DFT results

| Crystal | Symmetry | System | Theory | Remark | Result |
|---|---|---|---|---|---|
| In2Al3AsP4 | R3m | (0001) biaxial strain, ε = -0.8% | DFT-PBEsol | - | hole effective mass (harmonic mean over directions) 0.255 m0; total energy per atom referenced to zero strain 1.450 meV per atom; mean in-plane normal stress in the tension-positive convention -1.286 GPa |
| Ca6HfS8 | Fm-3m | - | SOGGA11-X | - | calculated bandgap energy 5.13 eV |
| HfNbPtS6 | P3m1 | (0001) biaxial strain, ε = -3% | rev-vdW-DF2 | - | calculated bandgap energy 0.00 eV |
| CdMg7S6Se2 | P3m1 | - | DFT-PBEsol | - | Θ_D (elastic) 289.7 K |
| ScBiTe | P4/nmm | - | DFT-HSE06 | without LO-TO splitting | maximum zone-center phonon frequency (no LO-TO splitting) 201 cm⁻¹ |
| FeSi-type chromium monosilicide | - | (110) biaxial strain, ε = -1.5% | DFT-PBEsol | doubtful: the average over energy may be far from the value at the Fermi level itself, and can even change the other way | electronic density of states near the Fermi level (within about 0.2 eV) 1.028 states/eV per atom |
| CaIn2Sb | P4/mmm | - | RPA@r²SCAN | - | E_f -0.43 eV atom⁻¹ |
| AlSbSe | Cm | on the lattice of InSbSe | LAK | - | calculated lowest direct bandgap 1.934 eV |
| C10H4F2O2Se | Pnma | - | r²SCAN+rVV10 | doubtful: it includes the strain energy of another functional's geometry | E_f -0.27 eV atom⁻¹ |
| NbMoS4 | R3m | - | r²SCAN+D3(BJ) | - | ρ 4.769 g/cc; ⟨d_NN⟩ 2.435 Å; a-axis lattice constant 3.251 Å; unit-cell parameter c 36.18 Å; Mo-site bond length averaged over the 6 nearest neighbours 2.418 Å |
| SrHfO3 | R-3c | - | MS-B86bl | - | mean atomic volume 13.9 A^3/atom |
| IrNTe | P21/c | - | mBEEF | - | m_e* 0.62 m0 |
| SrPtGa2Pb | I4mm | at 10 GPa | DFT-r2SCAN | - | a-axis lattice constant 4.359 Å; unit-cell parameter c 11.00 Å; ρ 9.997 g/cc; ⟨d_NN⟩ 2.653 Å; Pb-site bond length averaged over the 5 nearest neighbours 2.768 Å |
| Ca2Au2Ga3Al | Cm | at 2 GPa | DFT-PBEsol | - | mean atomic volume 18.9 A^3/atom |
| Zr2WAl2 | P4/mbm | - | PET-MAD-S 1.6 (machine-learned potential) | - | G_Hill 70.70 GPa; Hill-averaged Young's modulus 178.7 GPa; elastic constant C11 199.6 GPa; elastic constant C12 128.2 GPa; elastic constant C13 86.69 GPa; elastic constant C33 157.7 GPa |
| Sn3CGe2 | Imm2 | at 6 GPa | PET-OMAD-S (machine-learned potential) | - | mean atomic volume 21.9 A^3/atom |
| Sn3CdS2Se2 | R-3m | - | MACE-MPA-0 (machine-learned potential) | - | compression modulus 56 GPa |
| MnFe4Co2Pd | I4/mmm | - | DFT-HSE06 | - | E_f -0.18 eV atom⁻¹ |
| Ta5WTi4 | P4/mmm | at 3 GPa | DFT-HSE06 | - | calculated bandgap energy 0.00 eV |
| Ba3GeAlSn2 | Imm2 | - | DFT-PBEsol | - | calculated bandgap energy 0.00 eV |
| PbSi5 | Fmm2 | - | DFT-PBEsol | - | E_f 0.28 eV atom⁻¹ |
| TiZnGa | P63/mmc | - | HSE12s | - | electronic density of states near the Fermi level (within about 0.2 eV) 0.227 states/eV per atom; G_Hill 84.27 GPa; Hill-averaged Young's modulus 205.3 GPa; elastic constant C11 235.9 GPa; elastic constant C12 82.27 GPa; elastic constant C13 56.59 GPa |
| Ta2NbIr3Ga3 | Amm2 | 67% unlike-species pairs, Amm2 ordering | DFT-PBEsol | - | E_f -0.58 eV atom⁻¹ |
| MnAu8Cu2 | C2/m | (100) biaxial strain, ε = -0.75% | DFT-PBEsol | - | net magnetization 0.37 μB per atom |